Calculated properties

The (0001) surface plane of trigonal Ca5 Ge3 La1 (P3m1) (same orientation, cut at a different position) was studied in PBEsol, where its surface formation energy equals 0.6 J m⁻².